Simulation summary

orthorhombic indium sulphide [#55], atomically thin sheet, 2 layers
functional: rVV10
electron effective mass: 0.25 mₑ

Cu9Zn2Ge [P4/mmm]
functional: DFT (r2SCAN)
DOS within ~0.4 eV of E_F: 0.278 states/eV per atom

orthorhombic Al3Ag5Sr2 [#21], point defect Li_Ag (site 4 of 4), 1 in 15
functional: HSE03
DOS within ~0.4 eV of E_F: 0.305 states/eV per atom

rhombohedral GaRu3Sc4 (10-10) surface [#166], 3.9 Å film
functional: r2SCAN+SOC
DOS within ~0.2 eV of E_F: 0.650 states/eV per atom

rhombohedral Al4Co2Ir [#166], point defect N_i[0], 28-atom cell, from the pure elements
functional: DFT (PBEsol)
E_f: 0.5 eV

L12 AlPt3 (311) surface, 3.5 Å film
functional: DFT (PBEsol)
calculated energy band gap: 0.0 eV

orthorhombic Co5WTa6 [#71]
functional: DFT (PBEsol)
remark: not the ground state
density: 14.94 g cm⁻³
average distance from each atom to its closest neighbor: 2.634 angstrom
a-axis lattice constant: 4.354 angstrom
lattice parameter b: 6.137 angstrom
c: 13.01 angstrom
mean interatomic distance between tantalum and its 14 nearest neighbouring atoms: 2.836 angstrom

triclinic In2Nb3Hf [#1]
functional: MACE-MPA-0 (machine-learned potential)
elastic Debye temperature θ_D: 250.5 K

rhombohedral Cu2Ni2Ru [#166]
functional: WC
DOS within ~0.2 eV of E_F: 0.883 states/eV per atom

InAl4As4Sb [R3m], (11-20) surface, 6.2 Å film
functional: PET-OMAD-S+D3(BJ) (machine-learned potential)
E_surf: 0.9 J/m^2

rhombohedral NiCoFe2 [#160]
functional: MACE-MPA-0 (machine-learned potential)
remark: doubtful: the cell is unstable against strain in DFT
isotropic shear modulus μ (Hill approximation): 38.60 GPa
E_Hill: 106.8 GPa
stiffness matrix element C11: 256.5 GPa
stiffness matrix element C12: 109.1 GPa
stiffness matrix element C13: 82.87 GPa
stiffness matrix element C33: 307.4 GPa

monoclinic InCdLiSe3 (010) surface [#8], 10.5 Å film
functional: hybrid DFT (HSE06)
calculated energy band gap: 2.5 eV

monoclinic Ni2Ir8V [#12]
functional: DFT (r2SCAN)
shortest interatomic distance d_min: 2.622 angstrom

monoclinic Ni3Pt4W2 (100) surface [#12], 8.1 Å film
functional: TASK
electron work function: 3.8 eV

triclinic CaAsSe3 [#1], point defect Sb_Se (site 4 of 6), 1 in 18
functional: DFT-LDA
calculated largest energy gap near the Fermi level: 0.425 eV
calculated gap between the highest occupied and lowest unoccupied levels: 0.000 eV

monoclinic Ga4In2SeS5 [#8]
functional: rMS-RPBEl
remark: doubtful: it includes the strain energy of another functional's geometry
ΔH_f: -0.5 eV atom⁻¹